Calculated properties

At the r2SCAN molecular dynamics level, one impact of a neutral 25 eV Cl atom on amorphous InGaZnO4 with no surface termination (impacting along the normal, with in-plane distances of 0.86 Å from O (2.0 Å below the surface top) and 1.02 Å from Zn (2.0 Å below the surface top), at 0 K) (remark: not checked against measurements; one trajectory, not a mean; a learned potential made the glass) shows a relaxed vertical depth of the Cl left in or on the host, below its highest atom, negative above of 0.8 Å, a number of slab bonds broken and not re-formed between the remaining atoms after relaxation of 6 and a bond formation count in the slab between the remaining atoms, after relaxing of 7.
At the r2SCAN molecular dynamics level, one impact of a neutral 25 eV Cl atom on (100)-oriented Si slab with a 2×1 reconstruction and every dimer atom singly terminated by Br (0° incidence, line of flight 0.93 Å from Br located 2.1 Å above the top and 0.70 Å from Si located at the top, surface temperature 0 K) (remark: not checked against measurements; one trajectory, not a mean) shows a relaxed vertical depth of the Cl left in or on the host, below its highest atom, negative above of -1.8 Å, a number of slab bonds broken and not re-formed between the remaining atoms after relaxation of 2 and a bond formation count in the slab between the remaining atoms, after relaxing of 2.
At the r2SCAN molecular dynamics level, one impact of a neutral 5 eV Cl atom on bare monoclinic HfO2(-111) (incident along the normal, on a line that passes 0.80 Å from O 1.2 Å below the top and 1.59 Å from Hf 1.2 Å below the top, slab at 0 K) (remark: not checked against measurements; one trajectory, not a mean) shows a relaxed vertical depth of the Cl left in or on the host, below its highest atom, negative above of -1.0 Å and a number of slab bonds broken and not re-formed between the remaining atoms after relaxation of 0.00.